DFT results

crystal, space group, theory, remark, lowest optical-branch frequency at the BZ center (negative for an imaginary mode) [cm^-1]
SrRhFeB₂, I-4m2, HSE06 hybrid DFT, "doubtful: a missing or small moment may come from starting with too little spin, or none", 90.70